First-principles data

compound  space group  case  method  result
YCo  Cmcm  same cell size and shape as YGe  optB88-vdW+SOC  electronic density of states near the Fermi level (within about 0.2 eV) 1.076 states/eV per atom; maximum spin magnetic moment on a single atom 0.688 μB; maximum absolute site-resolved orbital moment m_orb 0.042 μB
VW  Pm-3m  -  LAK  electronic density of states near the Fermi level (within about 0.2 eV) 0.880 states/eV per atom; average electron speed at the Fermi level 5.391 10⁵ m/s; intraband plasma frequency ωp (isotropic average) 7.453 eV; direction-averaged ρλ 5.777 10⁻¹⁶ Ω m²